DFT results

Formula  Functional  Remark  k_edge per path for hopping along the step foot (T = 25 °C) [s⁻¹]  k_edge per path for hopping along the step foot (T = 100 °C) [s⁻¹]  k_edge per path for hopping along the step foot (T = 250 °C) [s⁻¹]  k_edge per path for hopping along the step foot (T = 400 °C) [s⁻¹]
isolated Zr adatom at a close-packed step edge of Ir(100)  transition-state theory on RPBE with r2SCAN+rVV10's prefactor  the same calculation in r2SCAN+rVV10 missed its lab check on barriers  48  7400  2.3e+06  5.6e+07